crystal & case & functional & remark & result \\
\hline
(2×1)-reconstructed Si(100) surface with each dimer atom capped by a single F & etch step (*Si)2(*SiF)SiF + HF(g) → (*Si)2SiF2 + *SiHF (HF breaking the Si-Si dimer bond; doped with P; P in place of a subsurface Si, two bonds from the site), simulation cell of 1.18 nm² & r2SCAN+rVV10 & a state is metallic, and so sensitive to the k-mesh & change in the cell's outward dipole (at the transition state, from the surface before the step) 0.17 e Å; Hirshfeld charge of the reacting F atom (at the transition state) -0.05 e; Hirshfeld charge of the reacting H atom (at the transition state) 0.12 e \\
α-cristobalite SiO2(101) with 4.9 single silanols per nm² & etch step (*O)3SiCl + HCl(g) → (*O)2SiCl2 + *OH (HCl breaking the Si-O back bond), 1.63 nm² cell & r2SCAN+rVV10 & - & change in the cell's outward dipole (with the products adsorbed, from the surface before the step) -0.03 e Å \\